Calculated properties

With HSE06, we obtain for TiSi2O6 [C222] a computed E_g of 5.96 eV.
Calculations on CdCoO2 [R-3m] with PBEsol yield a computed E_g of 0.00 eV.